Computed values

crystal & symmetry & system & theory & remark & result \\
\hline
Ag₂Mn₂AsS₆ & C2/c & - & r2SCAN meta-GGA & doubtful: the cells may differ in a second way, such as a distortion that only some of them made, so their differences needn't come from the stated change & magnetic moment 0.6 μ_B/atom \\
Sn₂InAg₉ & P6̄m2 & (0001) in-plane biaxial strain of -1.5% & r2SCAN meta-GGA & - & cell volume per atom 19 A^3/atom \\
Nb4W5Co & P4/mmm & - & r2SCAN meta-GGA & - & DOS within ~0.2 eV of EF 0.514 states/eV per atom; spin polarisation in the vicinity of the Fermi level 8.83 %; largest local magnetic moment (spin contribution) 1.778 Bohr magnetons \\
AgCaAs & P6̄2m & - & GGA-PBEsol & - & bulk modulus 70 GPa \\
NiV & P4/mmm & uniaxial [001] strain of +1% & r2SCAN meta-GGA & - & unit-cell edge length a 2.494 Å; unit-cell edge length c 3.747 Å; ρ 7.809 g/cm³; avg. NN distance rNN 2.494 Å; minimum first-shell coordination distance d_min of Ni 2.494 Å; distance from Ni to its farthest first-shell neighbor 2.573 Å \\
Ta2PdSb3 & P-4m2 & - & r2SCAN meta-GGA & - & ΔHf -0.1 eV/atom \\
Mn₂Ca₃N₄ & C2/m & AFM stacking of FM (010) layers & SOGGA & - & DOS within ~0.4 eV of EF 0.504 states/eV per atom; largest local magnetic moment (spin contribution) 0.787 Bohr magnetons \\
C₄H₁₁NO₂Te & Pmn2₁ & - & G0W0+BSE & - & exciton binding energy (lowest direct state) 1.526 eV; lowest bright exciton energy 4.667 eV; refractive index at 589 nm including excitonic effects 1.659 \\
wolframite-type TaGaO₄ & - & (001) in-plane biaxial strain of +2% & SG4 & - & effective mass of electrons 0.90 mₑ \\
SnFeNbLi & F4̄3m & - & PET-OMat-S (machine-learned potential) & - & ΔHf -0.2 eV/atom \\
Ni₄Y₂MgSi₃ & P4̄m2 & (110) in-plane biaxial strain of +1.5% & HSE12 & - & calculated bandgap 0.0 eV \\
Zn₂Pb₂SeTe₃ & P3m1 & - & HSE06 hybrid DFT & - & calculated direct band gap 1.881 eV \\
Rb₂Se₅ & C2/m & - & HSE06 hybrid DFT & - & calculated bandgap 1.8 eV \\
MgZnSiAl₂ & I4mm & uniaxial [110] strain of +1% & GGA-PBEsol & doubtful & index of refraction at 193 nm 0.296 \\
In₄PAsSb₂ & C2 & - & r2SCAN meta-GGA & - & relative energy E_rel (reference: P4̄m2 ordering) -5.869 meV per atom \\
In₂Pb₂S₃Po₂ & P3̄m1 & - & r²SCAN+rVV10 & - & cell volume per atom 28 A^3/atom \\